* tetragonal niobium copper silicide (NbCuSi) [P4/nmm, No. 129]: r2SCAN meta-GGA electric field gradient V_zz at Nb -1.57 ×10²¹ V/m², Nb-site field-gradient asymmetry parameter 0.00, magnitude of e²qQ/h at the Nb site 12.1 MHz, highest Nb NQR frequency 2.02 MHz, electric field gradient V_zz at Cu 0.34 ×10²¹ V/m², Cu-site field-gradient asymmetry parameter 0.00
* orthorhombic intermetallic MgPd8Al2 [Immm, No. 71]: r2SCAN meta-GGA electric field gradient V_zz at Mg 0.29 ×10²¹ V/m², Mg-site field-gradient asymmetry parameter 0.52, magnitude of e²qQ/h at the Mg site 1.42 MHz, highest Mg NQR frequency 0.405 MHz, electric field gradient V_zz at Al 0.62 ×10²¹ V/m², Al-site field-gradient asymmetry parameter 0.80
* tetragonal barium nickel oxide (Ba2NiO4) [I4/mmm, No. 139]: r2SCAN+U electric field gradient V_zz at Ba 2.45 ×10²¹ V/m², Ba-site field-gradient asymmetry parameter 0.00, magnitude of e²qQ/h at the Ba site 14.0 MHz, highest Ba NQR frequency 6.99 MHz, electric field gradient V_zz at Ni -4.27 ×10²¹ V/m², Ni-site field-gradient asymmetry parameter 0.00
* orthorhombic strontium palladium platinum phosphide (SrPdPtP) [Imm2, No. 44]: r2SCAN meta-GGA electric field gradient V_zz at Sr 0.78 ×10²¹ V/m², Sr-site field-gradient asymmetry parameter 0.11, magnitude of e²qQ/h at the Sr site 5.74 MHz, highest Sr NQR frequency 0.955 MHz, electric field gradient V_zz at P -1.32 ×10²¹ V/m², P-site field-gradient asymmetry parameter 0.88
* monoclinic cesium tin hydride (CsSnH) [P21/m, No. 11]: r2SCAN+rVV10 electric field gradient V_zz at H 0.76 ×10²¹ V/m², H-site field-gradient asymmetry parameter 0.04, magnitude of e²qQ/h at the H site 0.052 MHz, highest H NQR frequency 0.040 MHz
* Au7GaAl2 [C2/c]: r2SCAN meta-GGA electric field gradient V_zz at Ga 3.09 ×10²¹ V/m², Ga-site field-gradient asymmetry parameter 0.20, magnitude of e²qQ/h at the Ga site 12.8 MHz, highest Ga NQR frequency 6.44 MHz, electric field gradient V_zz at Al 1.19 ×10²¹ V/m², Al-site field-gradient asymmetry parameter 0.69
* tetragonal Pb9O4Br10 [P4/n, No. 85]: r2SCAN+rVV10 electric field gradient V_zz at O 1.30 ×10²¹ V/m², O-site field-gradient asymmetry parameter 0.38, magnitude of e²qQ/h at the O site 0.804 MHz, highest O NQR frequency 0.235 MHz
* trigonal SrYb(OH)2Br2 [P3m1, No. 156]: r2SCAN meta-GGA electric field gradient V_zz at Sr 7.32 ×10²¹ V/m², Sr-site field-gradient asymmetry parameter 0.00, magnitude of e²qQ/h at the Sr site 54.0 MHz, highest Sr NQR frequency 8.99 MHz